Computed values

At the rev-vdW-DF2//r2SCAN+rVV10 level, octafluorocyclobutane adsorbed on hydroxylated monoclinic HfO2(-111), with 2.3 terminal OH and 2.3 bridging OH per nm² (coverage 0.76 × 10¹⁴ cm⁻², molecular state) (remark: not checked against measurements) shows an adsorption energy (negative if bound) of -0.39 eV.
At the HSE06-D3//r2SCAN+rVV10 level, (3-aminopropyl)triethoxysilane adsorbed on amorphous SiO2 with 2.1 OSiMe3 and 2.1 OH per nm² (coverage 0.69 per nm², intact) (remark: not checked against measurements; distant slab atoms move, so it may depend on the cell's size; one small patch, and a learned potential made the glass; the surface is metastable, as it has a lower form) shows an adsorption energy (negative if bound) of -1.28 eV.
At the rev-vdW-DF2 level, MoBr3 adsorbed on the Mo (321) facet (remark: this method missed its lab check; some starts fell apart, so it may be short-lived) shows an adsorption energy (negative if bound) of -6.02 eV and a formation energy (against Mo(s), HBr(g) and H2(g)) of -5.14 eV.
At the optB88-vdW//rev-vdW-DF2 level, Ru(acac)2(CO)2 adsorbed on Ru(0001) precovered with 5.7 NH per nm² (1.59 nm² cell, acac: acetylacetonate) (remark: the same calculation in rev-vdW-DF2 missed its lab check on clean surfaces) shows an adsorption energy (negative if bound) of -2.17 eV and a change in adsorption energy from the clean surface (positive if weaker) of 0.59 eV.
According to RPA@PBEsol//r2SCAN+rVV10, AlMe3 adsorbed on Si(111), with one CH3 on each top Si atom (coverage 0.87 × 10¹⁴ cm⁻², molecular state) (remark: not checked against measurements; counts from the monomer, though the vapour can be largely dimers) has an adsorption energy (negative if bound) of -0.31 eV.
At the HSE06-D3//r2SCAN+rVV10 level, HCl(ads) on bare β-phase Si3N4(0001) (coverage 0.67 × 10¹⁴ cm⁻², molecular state) (remark: not checked against measurements; the surface is metastable, as it has a lower form; at best metastable, as a reacted form is lower in r2SCAN+rVV10) shows an adsorption energy (negative if bound) of -0.79 eV.
At the RPBE//rev-vdW-DF2 level, Ir(MeCp)(chd) adsorbed on Ir(111) precovered with 5.0 O per nm² (1.61 nm² cell, chd: 1,3-cyclohexadiene) (remark: the same calculation in rev-vdW-DF2 missed its lab check on clean surfaces) shows an adsorption energy (negative if bound) of 0.33 eV and a change in adsorption energy from the clean surface (positive if weaker) of -0.20 eV.
At the r2SCAN+rVV10 level, Ta(NtBu)(NEt2)3 adsorbed on fluorinated α-Al2O3(0001), with 15.3 bridging F per nm² (coverage 0.73 per nm², intact) (remark: not checked against measurements) shows an adsorption energy (negative if bound) of -0.86 eV.